{"formula": "rutile VO2", "case": "uniaxial strain ε = +2% along [110]", "xc": "DFT-PBEsol", "remark": "without LO-TO splitting", "highest-frequency Γ mode without LO–TO splitting [cm-1]": 678, "measured": "unstrained VO2 (low-temperature phase, P21/c): highest zone-centre phonon 710 cm⁻¹ (infrared-active, E perpendicular to a_m, infrared spectroscopy)"}
{"formula": "LaCoCd5", "sg": "P4/mmm, no. 123", "case": "at the lattice parameters of LaCoIn5", "xc": "DFT-PBEsol", "remark": "without LO-TO splitting", "highest-frequency Γ mode without LO–TO splitting [cm-1]": 190}
{"formula": "MgHg2Se2Te", "sg": "Imm2, no. 44", "xc": "N12", "remark": "without LO-TO splitting", "highest-frequency Γ mode without LO–TO splitting [cm-1]": 271}
{"formula": "MoPt5", "sg": "Cmmm, no. 65", "xc": "DFT-PBEsol", "remark": "without LO-TO splitting", "highest-frequency Γ mode without LO–TO splitting [cm-1]": 202}
{"formula": "SrGa3", "sg": "R-3m, no. 166", "xc": "vdW-DF-cx", "remark": "without LO-TO splitting", "highest-frequency Γ mode without LO–TO splitting [cm-1]": 205}
{"formula": "A15 Mo3Si", "sg": "Pm-3n, no. 223", "xc": "DFT-PBEsol", "remark": "without LO-TO splitting", "highest-frequency Γ mode without LO–TO splitting [cm-1]": 340}
{"formula": "MgZn4Se5", "sg": "I-4, no. 82", "xc": "DFT-PBEsol", "remark": "without LO-TO splitting", "highest-frequency Γ mode without LO–TO splitting [cm-1]": 285}
{"formula": "Ag2MnPbTe4", "sg": "I-42m", "xc": "SevenNet-l3i5 (machine-learned potential)", "remark": "without LO-TO splitting", "highest-frequency Γ mode without LO–TO splitting [cm-1]": 207}
{"formula": "Mg5SSe4", "sg": "Immm", "xc": "PET-OMAD-S (machine-learned potential)", "remark": "without LO-TO splitting", "highest-frequency Γ mode without LO–TO splitting [cm-1]": 302}
{"formula": "AlB2-type ZrB2", "sg": "P6/mmm, no. 191", "xc": "DFT-PBEsol", "remark": "without LO-TO splitting", "highest-frequency Γ mode without LO–TO splitting [cm-1]": 793}
{"formula": "Ag4IrCu", "sg": "I422, no. 97", "case": "at the lattice parameters of Mg4IrCu", "xc": "DFT (r2SCAN)", "remark": "without LO-TO splitting", "highest-frequency Γ mode without LO–TO splitting [cm-1]": 192}
{"formula": "OsGaIn", "sg": "I4mm, no. 107", "xc": "DFT (r2SCAN)", "remark": "without LO-TO splitting", "highest-frequency Γ mode without LO–TO splitting [cm-1]": 231}